Calculated properties

crystal  symmetry  functional  result
Sr3ReH7  P63/mmc, No. 194  r2SCAN  average Bader charge of Sr 1.47 e; average Bader charge of Re 0.06 e; average Bader charge of H -0.64 e
Rb2CaNiCl6  R-3m, No. 166  r2SCAN+U+rVV10  average Bader charge of Rb 0.89 e; average Bader charge of Ca 1.56 e; average Bader charge of Ni 1.18 e; average Bader charge of Cl -0.75 e
Mg3Pd  Pnma, No. 62  r2SCAN  average Bader charge of Mg 1.37 e; average Bader charge of Pd -4.10 e
BaZnSi  P-6m2  r2SCAN  average Bader charge of Ba 1.25 e; average Bader charge of Zn -0.17 e; average Bader charge of Si -1.08 e